First-principles data

amorphous Si3N4 with 4.3 NH2 and 4.3 NH per nm², inhibitor layer of 1,2-ethanedithiol (bound by ethanedithiol + NH2* → C2H5S2* + NH3), 1.16 nm² cell by rev-vdW-DF2//r2SCAN+rVV10 (remark: r2SCAN+rVV10 missed its lab check on layers' densities and losses; one patch of a glass that a learned potential made; the slab has a lower form; this layer may not form) -> reaction energy per molecule for raising the grafting density from 0 to 0.9 nm⁻² -0.49 eV, reaction energy per molecule for raising the grafting density from 0.9 to 1.7 nm⁻² -0.36 eV, reaction energy per molecule for raising the grafting density from 1.7 to 2.6 nm⁻² -0.41 eV, reaction energy per molecule for raising the grafting density from 2.6 to 3.4 nm⁻² -0.02 eV, reaction energy per molecule for raising the grafting density from 3.4 to 4.3 nm⁻² 0.23 eV
CH3CHCH adsorbed on the Al/Ir-terminated IrAl(110) surface by optB88-vdW//rev-vdW-DF2 (remark: the same calculation in rev-vdW-DF2 missed its lab check) -> formation energy relative to CH4(g) and H2(g) 2.22 eV
wurtzite GaN [P63mc], vacancy of N, in its lowest form at each charge by DFT-r2SCAN (remark: not checked against measurements) -> lowest principal elastic dipole moment at charge +3 and EF = Ev (positive sign: defect expands the lattice) 8.2 eV, middle eigenvalue of the elastic dipole tensor, charge state +3, EF at the valence band maximum (positive for lattice expansion) 19.0 eV, largest principal value of the elastic dipole tensor in charge state +3 with the Fermi level at the VBM (positive for lattice expansion) 19.0 eV
splitting of MoO(CH2CHCHCH2)* into co-products MoO* and CH2CHCHCH2* on the (110) face of molybdenum by harmonic transition-state theory on r2SCAN+rVV10//rev-vdW-DF2 (remark: the same calculation in rev-vdW-DF2 missed its lab check on barriers; close to its periodic image, so may depend on the cell's size) -> log10 kf(200 °C) in s⁻¹ 2.3, log10 kf(300 °C) in s⁻¹ 4.3, log10 kf(400 °C) in s⁻¹ 5.7